First-principles data

Compound  Space group  Case  Functional  Remark  Result
InP (F-43m) with 6.25% of the In atoms replaced by Ga (1.2×10²¹ cm⁻³)  -  periodically repeated neutral impurity, at the pure host's r2SCAN+rVV10 lattice constants, SOC not included  r2SCAN meta-GGA  the same calculation in HSE06 missed its lab check  theoretical energy gap change due to doping, between the band edges of host character -0.040 eV
magnesium aluminum oxide spinel  -  interstitial zinc (Zn_i), optimal growth conditions for doping, Zn at 0 eV on a chemical-potential scale where the pure element is 0  r2SCAN with HSE06 band edges  a lower state may be missing; not checked against measurements  formation energy at the VBM for charge state +2 -3.39 eV; formation energy at the VBM for charge state +1 2.71 eV; formation energy at the VBM for charge state 0 8.79 eV; formation energy at the VBM for charge state -1 15.99 eV; formation energy at the VBM for charge state -2 22.80 eV; formation energy for EF in the middle of the band gap 3.79 eV
monoclinic zirconium oxide  #14  vacant oxygen site neighboring niobium at the zirconium position (Va_O–Nb_Zr), charge 0, spin 1/2, on the O site with 4 Zr at a mean 2.21 Å, about C1 symmetry, nucleus: O with 1 Nb at 2.17 Å and 3 Zr at 2.19 to 2.22 Å, 2.17 Å from the atom with the most spin  r2SCAN on HSE06 geometries  -  ¹⁷O quadrupole coupling constant 1.07 MHz; net spin within the atom's Voronoi cell 0.027 electrons
vacuum-separated Hf0.5Zr0.5O2 (011) slab containing 8 cation layers and constructed from the monoclinic structure (space group P21/c)  -  3 HCl adsorbed on each side of the slab per 38 Å² cell, alternating Hf and Zr cation planes  r2SCAN+rVV10  not checked against measurements; some molecules are loosely bound and turn easily; sensitive to the arrangement of H  average bond length in cation layer 7 from the surface with the higher vacuum level 2.147 Å; average bond length in cation layer 8 from the surface with the higher vacuum level 2.231 Å